At the HSE06 ΔSCF level, an N atom (bonded to 4 Si at 1.75 to 1.99 Å; 2.8 Å from the defect's centre; 4.2 Å into the amorphous Si3N4 from the interface at the N face (000-1) of Al0.25Ga0.75N) at interstitial H (charge +1; 4.7 Å into the amorphous Si3N4 from the interface at the N face (000-1) of Al0.25Ga0.75N) in a stack of Si3N4 on the polar faces of Al0.25Ga0.75N (remark: atoms' shifts narrowly missed their lab check; one small model of the interface) shows a N 1s BE shift vs. the same atom without the defect of 2.15 eV.
At the ωB97M-V/SMD//B3LYP-D4 level, the cleavage of the B–O bond in the borosilicate glass model cluster B(OH)₂-OSi(OH)₃ by aqueous HF (extra explicit waters: 4, etchant: 1 M, mechanism: associative) (remark: this method missed its lab check) shows a ΔG(separated reactants → product complex) at 25 °C of 16.6 kJ mol⁻¹.
According to HSE06, an Os atom occupying a Si lattice site in 4H-carborundum (4H polytype, charge +1, spin 1/2, on the quasi-cubic site of Si, about Cs symmetry, nucleus: Si with 4 C at 1.87 to 1.90 Å, 3.14 Å from the atom with the most spin, mean of 2 alike) (remark: the isotropic part lacks core polarization) has a ²⁹Si Fermi contact term of -25.0 MHz and an axial spin-dipolar term b of the ²⁹Si A-tensor (A∥ = a_iso + 2b) of -3.40 MHz.
According to HSE06, an O vacancy holding one H in amorphous In-Ga-Sn oxide (In:Ga:Sn = 4:1:1) (remark: a learned potential made the glass; not checked against measurements) has a standard deviation over vacancy sites of the energy change per H on trapping H from H₂ gas, charge 0 for the empty and +1 for the filled vacancy, Fermi level at the conduction band minimum (CBM) of 0.38 eV and a standard deviation over vacancy sites of the energy change per H on trapping H from H₂ gas, charge +2 for the empty and +1 for the filled vacancy, Fermi level at the conduction band minimum (CBM) of 0.42 eV.
At the harmonic transition-state theory on rev-vdW-DF2 level, the reaction Si3H8* → SiH3SiH2* + SiH3* on Si-terminated C54-TiSi2(111) precovered with 4.4 CH3CH(CH3)O per nm² (1.36 nm² cell) (remark: this method missed its lab check on clean surfaces' barriers; the surface itself rearranges; the layer rearranges into a lower form than its reference; an adsorbed state may be short-lived; it may split as it lands; the layer has a lower arrangement that the search missed; the saddle has no imaginary mode on a rigid slab; counts from the reactant's rearranged layer; the top may be too high, as its layer is in a higher form than the reactant's; the search may have missed a lower arrangement of the layer) shows a log₁₀ of the forward rate constant kf (s⁻¹) at 200 °C of -17.1, a log₁₀ of the forward rate constant kf (s⁻¹) at 300 °C of -12.6 and a log₁₀ of the forward rate constant kf (s⁻¹) at 400 °C of -9.5.
At the HSE06-D3(BJ) on r2SCAN+rVV10 geometries level, a bilayer of α-In2Se3-type Al2Se3 (fourfold side down) on α-In2Se3-type Al2Se3 (fourfold side up) midway between AcBbA BcCaB and AcBbA CaAbC stacking (anion positions in capital letters, lowest atomic plane first) (remark: not checked against measurements; sensitive to the layer spacing, which this method didn't relax) shows a total energy with respect to the AcBbA BcCaB configuration of 22.91 meV per unit cell.
According to DD-PBE0 on HSE06 geometries, a native O interstitial adjacent to a Zr atom occupying a Hf lattice site in hafnium(IV) oxide (Pca2₁) (charge -1, spin 1/2, about C1 symmetry, nucleus: Hf with 8 O at 2.02 to 2.88 Å, 2.88 Å from the atom with the most spin) (remark: this charge is never the stable one; the electron may be partly the host's own) has a spin density integrated over the atom's Voronoi cell of -0.008 electrons.
According to rev-vdW-DF2 on r2SCAN+rVV10 geometries, the reaction Al-O + H2 → Al-H + H-O of one molecule with one Al-O bond in amorphous LaAlO3 (at one 1.81 Å bond picked as typical, with the attacked Al bonded to 5 O, and the leaving O to 2 Al and 1 La at angles of 114° and 125° to the bond) (remark: barely checked against measurements; a learned potential made the glass; other bonds change too; probably about 0.2 eV too low, to judge by coupled cluster on molecules; the search is unsure in glasses with a metal; includes the molecule's move from another atom, where it may react more easily; the attacked bond doesn't fully break) has a reaction barrier measured from the molecule's most stable state beside the bond of 1.58 eV.
At the PBEsol ΔSCF on r2SCAN+rVV10 geometries level, a Ru atom (bonded to 2 O of the surface) of the adsorbed product of the step O-H* + O-Ru(C5H5)* → (O)2Ru* + CpH (earlier: RuCp2 binds at O-H and loses Cp as CpH) on OH-terminated amorphous SiO₂ (4.1 OH nm⁻²) (surface coverage 0.69 nm⁻²) (remark: not checked against measurements; one small patch, and a learned potential made the glass; the surface is metastable, as it has a lower form; the product may have lower forms; less sure, as electrons probably drifted into a level that the hole pulls down; about the mean of a spin-split line; functionals disagree widely; less sure for a transition metal in a compound) shows a core-level Ru 3d5/2 binding-energy shift (relative to Ru bonded to 10 C in gaseous RuCp2) of 2.95 eV.
At the ωB97X-D3(BJ) level, the transition state of the gas-phase ligand exchange Mo((CH3)3CN)2(N(CH3)2)2 + SiH(CH3)3 → MoH((CH3)3CN)2(N(CH3)2) + Si(CH3)3(N(CH3)2) (singlet pathway) shows a length of the Mo-N bond being cleaved of 2.12 Å, a Mayer bond order of the breaking Mo–N bond of 0.60, a length of the Si-H bond being cleaved of 1.55 Å, a Mayer bond order of the breaking Si–H bond of 0.63, a Mo···H separation in the nascent bond of 1.97 Å and a Mayer bond order (MBO) of the Mo–H bond being formed of 0.27.
At the RPBE on r2SCAN geometries level, Ta on Nb's site in amorphous NbN (mean over sites) (remark: not checked against measurements; a learned potential made the glass) shows a substitution energy with bulk Ta and bulk Nb as reference states of 0.10 eV.
At the HSE06 level, In-site Ge near the a-HfO₂/a-In₃GaZn₂O₈ interface (0.7 Å into the amorphous In3GaZn2O8 from interface 2, at a site bonded to 6 O, Fermi level at the VBM of amorphous In3GaZn2O8, against Ge and tetragonal In) (remark: one site in one model; a hybrid's energy for a metal is a doubtful reference; not checked against measurements) shows a defect formation energy in charge state +1 of -2.07 eV, a defect formation energy in charge state 0 of 1.74 eV and a defect formation energy in charge state -1 of 4.49 eV.
At the r2SCAN+rVV10 level, a Si atom (in SiH2; bonded to 2 H, and to 4 Mo of the surface) of reacted SiH3Cl (split into SiH2 (on Mo), H (on Mo) and Cl (on Mo)) on clean Mo(110) (surface coverage 0.89 nm⁻²) (remark: other products may be lower) shows a distance from Si to its nearest bonded H neighbour of 1.49 Å, a longest Si–H bond length of 1.70 Å, a shortest Si–Mo_surf bond distance of 2.46 Å, a longest Si–Mo bond length to the surface of 2.86 Å and a vertical offset Δz from the highest non-H atom of the pre-adsorption surface of 1.9 Å.
According to HSE06 ΔSCF, an Al atom (bonded to 4 O at 1.71 to 1.86 Å; 1.9 Å from the defect's centre; 0.4 Å into the amorphous InGa3Zn2O8 from the interface) at N on O's site with added H (charge +6; 1.6 Å into the amorphous InGa3Zn2O8 from the interface) in a stack of amorphous InGa₃Zn₂O₈ capped with amorphous Al₂O₃ (remark: atoms' shifts narrowly missed their lab check; one small model of the interface; includes a wider rearrangement of the stack; an unsure alignment; the frozen core made Al's shifts 12% off in test molecules; includes this model's interface dipole) has an Al 2p core-level shift with respect to the mean binding energy in the interior of a-Al₂O₃ without the defect of 1.43 eV.
At the HSE06 on r2SCAN+rVV10 geometries level, antipolar Pbca-ZrO₂ with 6.25% of the host cations replaced by lutetium and 1.56% of the oxygen sites left vacant to compensate (in-plane cell vectors of the polar phase's (001) plane scaled by 0% biaxial strain, own orientation of lowest energy, one special quasi-random Zr₃₀Lu₂O₆₃ cell) (remark: not checked against measurements) shows a calculated energy gap (counting any defect levels) of 4.93 eV.
At the r2SCAN level, a Ga atom (bonded to 4 O; 3.65 Å from the defect) at an O vacancy holding one H (charge +1; as H on metal; the missing O was bonded to 1 Ga and 3 Zn; nearest metals Ga at 1.8 Å, Zn at 2.3 Å, Zn at 2.4 Å, Zn at 2.5 Å and Zn at 3.6 Å) in amorphous Ga-Zn oxide (Ga:Zn = 1:2) (remark: such values missed their lab check; a learned potential made the glass; the sign means little, as η is near 1) shows a nuclear quadrupole coupling constant C_Q of ⁷¹Ga of 17.5 MHz and an electric-field-gradient (EFG) asymmetry η of 0.97.
According to r2SCAN, the nearest metal to an H on metal at an O vacancy holding one H (charge -1; with two electrons trapped on metals) in amorphous In-Ga-Zn-O (In:Ga:Zn = 4:1:1) (remark: such values missed their lab check; a learned potential made the glass; most sites may ionize in a larger cell; some sites aren't minima in HSE06; most sites are probably less stable than at charge +1) has a ⁷¹Ga QCC magnitude (C_Q), avg. of 4 sites where the metal is Ga of 16.5 MHz, a lower end of the range of unsigned ⁷¹Ga quadrupole couplings C_Q at 4 such gallium sites of 8.5 MHz, a maximum magnitude of C_Q(⁷¹Ga) over 4 such Ga sites of 29.7 MHz and a standard deviation (1σ) of the magnitude of the ⁷¹Ga quadrupolar coupling constant C_Q over 4 sites where that atom is Ga of 10.0 MHz.
At the non-spin-polarized r2SCAN+rVV10//rev-vdW-DF2 level, the reaction Pt(Cp)* → Pt* + (Cp)* on Pt(111) (remark: the same calculation in rev-vdW-DF2 missed its lab check; these minima needn't be the lowest) shows a forward reaction barrier relative to the local minimum directly before the TS of 0.335 eV and a reverse reaction barrier, Eb,rev, from the minimum reached by downhill relaxation from the TS to the product side of 0.216 eV.
At the PBEsol level, wurtzite AlN with Mg on 25% of the cation sites and Hf on 25% of the cation sites, with the dopants confined to every second basal plane (stress-free, Al24Mg12Hf12N48 cell, lowest unconstrained path found for polarization reversal in 48 formula units) (remark: not checked against measurements) shows a ferroelectric switching barrier of 25.5 meV per formula unit.
At the RPBE//rev-vdW-DF2 level, the reaction SiH3N(CH3)2* → N(CH3)2* + SiH3* on Co/Si-terminated CoSi(100) precovered with 8.5 Cl per nm² (1.17 nm² cell) (remark: the surface itself rearranges; the layer rearranges into a higher form than its reference, and a lower one may exist; a lower path, on which other bonds change too, may exist; only an estimate, as no saddle converged; it binds differently on the clean surface) shows an ETS(covered) − ETS(clean), both relative to the gas phase of 5.41 eV.
According to harmonic transition-state theory on RPBE//rev-vdW-DF2, the reaction RuO(PhEt)* → RuO* + PhEt* on Ru(10-11) (PhEt: ethylbenzene) (remark: an adsorbate's ring lies on the surface, and has nearly left its metal) has a log₁₀ of the forward rate constant kf (s⁻¹) at 200 °C of 11.5, a log₁₀ of the forward rate constant kf (s⁻¹) at 300 °C of 11.8 and a log₁₀ of the forward rate constant kf (s⁻¹) at 400 °C of 11.9.
At the ωB97M-V//ωB97X-D3(BJ) level, the gas-phase dissociation GeF(hmds)⁻ → GeF + hmds⁻ (hmds: bis(trimethylsilyl)amido) (remark: not checked against measurements) shows a dissociation energy at 0 K of 2.08 eV.
At the r2SCAN level, layered hexagonal AlN alloyed with Ga and La (4.17% and 4.17% of the cation sublattice, respectively), flat layers imposed (no applied stress, one SQS realization with cell contents Al₄₄Ga₂La₂N₄₈) (remark: the same calculation in HSE06 missed its lab check) shows a calculated energy gap (counting any defect levels) of 3.16 eV.
At the r2SCAN+rVV10 with HSE06 band edges level, interstitial Ar in 1T-HfS2 (P-3m1) (remark: the carriers may be the host's own; a lower state may be missing; a charge may not be stable) shows a (0/+2) CTL above the VBM of 0.30 eV and a (0/+2) CTL below the CBM of 1.55 eV.